hexagonal boron nitride, B on the N site adjacent to a C-on-N substitution, at the measured lattice, charge +1, atom: N with 3 B at 1.45 to 1.49 Å, 2.8 Å from the defect; DFT-r2SCAN; Bader charge of N (ground state) -2.18 e; change in the Bader charge of N (from the perfect crystal) 0.04 e